Computed values

AlTaO4 (space group P-421m), on the lattice of AlVO4
functional: DFT (PBEsol)
mean distance to the nearest neighbour: 1.851 Å
mean distance from the Ta site to its 6 nearest neighbours: 1.948 Å

HfTi7Si8 (space group Pmmm), +1.6% uniaxial strain along [010], other dimensions held
functional: DFT (PBEsol)
mean distance to the nearest neighbour: 2.646 Å
shortest distance from Si to its first shell of neighbours: 2.609 Å
longest distance from Si to its first shell of neighbours: 2.946 Å

Ge2InSb3Se8 (space group C222, orthorhombic), same cell size and shape as Ge2BiSb3Se8
functional: DFT (PBEsol)
mean distance to the nearest neighbour: 2.804 Å
mean distance from the In site to its 6 nearest neighbours: 2.812 Å

HfSnSe4 (space group Imma), on the lattice of HfSnS4
functional: r2SCAN meta-GGA
mean distance to the nearest neighbour: 2.642 Å
mean distance from the Se site to its 3 nearest neighbours: 2.659 Å